Computed values

[r²SCAN, from the Fermi surface] PaRuB2 in Pnma: direction-averaged plasma frequency = 2.72 eV
[r²SCAN+rVV10, from the Fermi surface] PdNb2S6 in C2/m: direction-averaged plasma frequency = 1.65 eV
[r²SCAN, from the Fermi surface] hexagonal Ba2PdBiS (barium palladium bismuth sulfide) in #194: direction-averaged plasma frequency = 3.08 eV
[r²SCAN, from the Fermi surface] tetragonal Fe2PtCu intermetallic in #123: direction-averaged plasma frequency = 6.64 eV
[r²SCAN+rVV10, from the Fermi surface] monoclinic CsCu2Ti2Te8 (cesium copper titanium telluride) in #8: direction-averaged plasma frequency = 2.44 eV
[r²SCAN+rVV10, from the Fermi surface] La2Au2Cd in P4/mbm: direction-averaged plasma frequency = 3.88 eV
[r²SCAN+rVV10, from the Fermi surface] orthorhombic CaAu2 intermetallic in #74: direction-averaged plasma frequency = 5.29 eV
[r²SCAN+rVV10, from the Fermi surface] tetragonal CaInN (calcium indium nitride) in #129: direction-averaged plasma frequency = 4.81 eV
[r²SCAN+rVV10, from the Fermi surface] Y3Si3F2 in Cmcm: direction-averaged plasma frequency = 2.63 eV
[r²SCAN, from the Fermi surface] trigonal MnNiAsP in #156: direction-averaged plasma frequency = 4.65 eV
[r²SCAN, from the Fermi surface] L12 FeNi3 in #221: direction-averaged plasma frequency = 6.97 eV
[r²SCAN+rVV10, from the Fermi surface] rhombohedral CsGa7 intermetallic in #166: direction-averaged plasma frequency = 2.52 eV